First-principles data

At the r²SCAN level, Ru3O4 in P2/m shows an enthalpy of formation of -1.0 eV/atom.